Computed values

At the r2SCAN-D4//ωB97X-D3(BJ) level, the gas-phase ion-pair formation e⁻ + SnFBr → SnBr⁺ + F⁻ + e⁻ (remark: not checked against measurements) shows a 0 K thermochemical threshold energy of 8.95 eV. According to ωB97M-V//ωB97X-D3(BJ), the gas-phase dissociative ionization e⁻ + Ge(CH2SiMe3)Cl3 → Ge(CH2SiMe3)Cl2 + Cl⁺ + 2 e⁻ (remark: not checked against measurements) has a 0 K thermochemical threshold energy of 16.98 eV. At the ωB97M-V//ωB97X-D3(BJ) level, the CuI + I⁺ + 2e⁻ channel in the electron ionization of gas-phase CuI$_{2}$ (remark: not checked against measurements; the double hybrid and the other functionals disagree) shows a 0 K thermochemical threshold energy of 11.80 eV. According to r2SCAN-D4//ωB97X-D3(BJ), the gas-phase ion-pair formation e⁻ + SnMe2(OH) → SnMe2⁺ + OH⁻ + e⁻ (remark: not checked against measurements) has a 0 K thermochemical threshold energy of 8.87 eV. According to PBE0-D3(BJ)//ωB97X-D3(BJ), the SiBrI + Cl⁺ + 2e⁻ channel in the electron ionization of gas-phase SiClBrI (remark: not checked against measurements) has a 0 K thermochemical threshold energy of 16.03 eV. At the ωB97M-V//ωB97X-D3(BJ) level, the gas-phase DEA reaction YI$_{3}$ + e⁻ → YI$_{2}$ + I⁻ (remark: not checked against measurements) shows a 0 K thermochemical threshold energy of 0.90 eV. According to ωB97M-V//ωB97X-D3(BJ), the gas-phase ion-pair formation e⁻ + Mo(NtBu)H → Mo(NtBu)⁺ + H⁻ + e⁻ (remark: not checked against measurements) has a 0 K thermochemical threshold energy of 8.24 eV. At the B2GP-PLYP-D3(BJ)//ωB97X-D3(BJ) level, the gas-phase dissociative electron attachment e⁻ + Ta(NEt)Cl3 → TaCl3⁻ + NEt (remark: not checked against measurements; a ground state's spin is unsure) shows a 0 K thermochemical threshold energy of 5.26 eV. At the PBE0-D3(BJ)//ωB97X-D3(BJ) level, the gas-phase DEA reaction Co(O)H + e⁻ → CoH + O⁻ (remark: not checked against measurements) shows a 0 K thermochemical threshold energy of 2.50 eV. According to r2SCAN-D4//ωB97X-D3(BJ), the gas-phase dissociative electron attachment e⁻ + Hf(OMe)4(CO) → Hf(OMe)3(CO)⁻ + OCH3 (remark: not checked against measurements) has a 0 K thermochemical threshold energy of 3.16 eV. At the ωB97M-V//ωB97X-D3(BJ) level, Sn⁺ production in the gas phase through e⁻ + SnBr → Sn⁺ + Br + 2e⁻ (remark: not checked against measurements) shows a 0 K thermochemical threshold energy of 10.32 eV. At the r2SCAN-D4//ωB97X-D3(BJ) level, the gas-phase DEA reaction PbF$_{4}$ + e⁻ → PbF$_{3}$⁻ + F (remark: not checked against measurements) shows a 0 K thermochemical threshold energy of -1.83 eV. According to r2SCAN-D4//ωB97X-D3(BJ), the gas-phase ion-pair dissociation e⁻ + CoBr(CO)$_{3}$ → Co(CO)$_{3}$⁺ + Br⁻ + e⁻ (remark: not checked against measurements; a ground state's spin is unsure) has a 0 K thermochemical threshold energy of 7.36 eV. At the ωB97M-V//ωB97X-D3(BJ) level, the gas-phase dissociative electron attachment e⁻ + Al(NMe2)3 → Al(NMe2)2⁻ + NMe2 (remark: not checked against measurements) shows a 0 K thermochemical threshold energy of 2.79 eV. According to r2SCAN-D4//ωB97X-D3(BJ), the gas-phase dissociative electron attachment e⁻ + VO(OMe)2 → VO(OMe)⁻ + OCH3 (remark: not checked against measurements) has a 0 K thermochemical threshold energy of 3.11 eV. According to B2GP-PLYP-D3(BJ)//ωB97X-D3(BJ), the gas-phase DEA reaction CoOI + e⁻ → CoI + O⁻ (remark: not checked against measurements) has a 0 K thermochemical threshold energy of 2.67 eV.